[RuF3(OH)(H2O)2] in water (octahedrally coordinated, triplet spin state) was studied in B3LYP-D4/C-PCM with 12 explicit outer waters, where its average bond distance r(Ru–F) equals 1.930 Å, its average ruthenium–hydroxide bond distance equals 1.925 Å, its d_avg(Ru–OH₂) equals 2.046 Å, its hydrogen-bond number NHB (donor: solute, acceptor: outer waters) equals 4 and its number of hydrogen bonds accepted from outer-sphere water molecules equals 5.
[RuF(OH)3(H2O)2]⁻ in aqueous solution (oct., spin mult. 2) was studied in B3LYP-D4/C-PCM with 12 explicit outer waters, where its average bond distance r(Ru–F) equals 2.078 Å, its average ruthenium–hydroxide bond distance equals 2.015 Å, its d_avg(Ru–OH₂) equals 2.143 Å, its hydrogen-bond number NHB (donor: solute, acceptor: outer waters) equals 6 and its number of hydrogen bonds accepted from outer-sphere water molecules equals 9.